formula	system	theory	remark	result
Ir(C2H4)2Cp/H₂O₂ thermal ALD process for Ir on Ir(111)	doses: 10 Pa for 2 s then 100 Pa for 10 s, with 5 s purges	a mean-field microkinetic model on optB88-vdW//rev-vdW-DF2 (worse than guessing on published processes)	this model missed its lab check; the model has no sink for the precursor's carbon, so any that stays limits growth; no growth of Ir, with solid IrO2 favoured; that may be false, as this functional puts deposition too far uphill	net growth per cycle of iridium at a deposition temperature of 200 °C 0.00 atoms/nm²
thermal ALD of IrSi on Si-terminated IrSi(011) (axes b < a < c) from Ir(acac)3, then Si2Cl6, then H2	doses: 10 Pa for 2 s then 100 Pa for 10 s then 100 Pa for 10 s, with 5 s purges, acac: acetylacetonate	a mean-field microkinetic model on optB88-vdW//rev-vdW-DF2 (worse than guessing on published processes)	this model missed its lab check; growth from the precursor alone may be false; the model has no sink for the precursor's carbon, so any that stays limits growth; self-limited growth, off the film's composition	net growth per cycle of iridium at a deposition temperature of 300 °C 1.7 atoms/nm²; net growth per cycle of silicon at a deposition temperature of 300 °C 0.68 atoms/nm²